Computed values

Compound & Space group & Functional & Magnetization M [μB per atom] \\
\hline
hexagonal KSbSn & P6$_3$mc, No. 186 & HSE & 0.00 \\
tetragonal PbS & I4/m, No. 87 & r²SCAN & 0.00 \\
SrHI & P-6m2 & r2SCAN+rVV10 & 0.00 \\
tetragonal Bi$_2$CsIn$_2$ & I4/mmm, No. 139 & r2SCAN+rVV10 & 0.00 \\
trigonal BaO$_6$PoTi & P312, No. 149 & HSE & 0.00 \\
monoclinic BrI$_2$Lu & C2, No. 5 & r2SCAN+rVV10 & 0.00 \\
trigonal BiCsPbS$_3$ & P3m1, No. 156 & r²SCAN & 0.00 \\
tetragonal F$_5$K$_2$Ni & P4/mmm, No. 123 & r2SCAN+U & 0.00 \\
tetragonal H$_4$MgMoNb$_2$ & P4/mmm, No. 123 & r²SCAN & 0.00 \\
rhombohedral Ca$_2$I$_6$Sn & R$\bar{3}$, No. 148 & r2SCAN+rVV10 & 0.00 \\
monoclinic CdGe$_5$Te$_6$ & Cm, No. 8 & r2SCAN+rVV10 & 0.00 \\
orthorhombic O$_5$V$_2$ & Pmna, No. 53 & r2SCAN+rVV10 & 0.00 \\
orthorhombic FTl & Pbcm, No. 57 & r2SCAN+rVV10 & 0.00 \\
orthorhombic H$_6$KLaRh & Pmmm, No. 47 & r2SCAN+rVV10 & 0.00 \\
tetragonal F$_8$Sn$_3$Sr & P4mm, No. 99 & r2SCAN+rVV10 & 0.00 \\
orthorhombic As$_2$Ge & Pnma, No. 62 & r²SCAN & 0.00 \\
LuCCl & C2/m & r²SCAN & 0.00 \\
tetragonal LiRbS$_2$Zn & I$\bar{4}$m2, No. 119 & r²SCAN & 0.00 \\
monoclinic CdLi$_5$O$_3$ & P2$_1$/m, No. 11 & HSE & 0.00 \\
zinc-blende BP & F-43m & r2SCAN+rVV10 & 0.00 \\
Al9Si & P4/m & r²SCAN & 0.00 \\
KTe3 & C2/m & r2SCAN+rVV10 & 0.00 \\
orthorhombic Cl$_2$InTl & Amm2, No. 38 & r2SCAN+rVV10 & 0.00 \\
cubic BeGaNi$_2$ & Fm$\bar{3}$m, No. 225 & r²SCAN & 0.00 \\
tetragonal Bi$_2$LiPb & P4/mmm, No. 123 & r²SCAN & 0.00 \\
tetragonal Bi$_2$SnTe$_2$ & I4/mmm, No. 139 & r²SCAN & 0.00 \\
hexagonal NbSe & P$\bar{6}$m2, No. 187 & r²SCAN & 0.00 \\
tetragonal CaCrO$_4$ & I4$_1$/a, No. 88 & r²SCAN & 0.00 \\
rhombohedral FNSc$_2$ & R$\bar{3}$m, No. 166 & r²SCAN & 0.00 \\
trigonal IrMg$_2$Pt$_2$Zn & P3m1, No. 156 & r²SCAN & 0.00 \\
cubic Br$_2$Na$_6$OS & Fm$\bar{3}$m, No. 225 & r²SCAN & 0.00 \\
rhombohedral O$_6$Sr$_2$TeTi & R3, No. 146 & r²SCAN & 0.00 \\